Task: estimate the r2SCAN+rVV10 result for GdPtCu₂Zn₂ (C222₁).
Answer: magnetic moment per atom 0.0 μB/atom

Q: What does HSE06 give for CdSbS₂Br (C2/m)?
A: The theoretical band gap is 2.3 eV.

Task: estimate the PBEsol result for NaYbSi₂O₆ (C2/c).
Answer: Hubbard-I f-to-conduction-band excitation energy 7.9 eV

Q: What does r2SCAN+U give for FeMoBr6 (P-31m)?
A: The maximum local magnetic moment is 3.98 μ_B and the saturation magnetisation μ_0M_s is 0.00 T.

Q: What does r2SCAN give for Fe₃Ir₂ (R3̄m)?
A: The mean atomic volume is 13 Å3/atom.

Task: estimate the r2SCAN result for KLu₂AuO₄ (P3̄m1).
Answer: theoretical band gap 3.0 eV

Task: estimate the r2SCAN result for Re6OsPd (P-6m2).
Answer: incompressibility 366 GPa

Task: estimate the r2SCAN+rVV10 result for RaAl₂Po₄ (Cccm).
Answer: magnetic moment per atom 0.0 μB/atom